Within r2SCAN+rVV10, a surface Sn atom (bonded to 5 O, and to O of the adsorbate; 1.9 Å below the adsorbate-free surface's top heavy atom) beside the adsorbed product of the step OH* + H2O2 → OOH* + H2O on hydroxylated rutile SnO2(110) with 4.7 terminal and 4.7 bridging OH per nm² (coverage 0.78 per nm²) (remark: the product may have lower forms) is found to have a distance from Sn to its nearest bonded O neighbour of 2.06 Å, a longest Sn–O bond of 2.09 Å and a r(Sn_surf–O_ads) of 2.05 Å.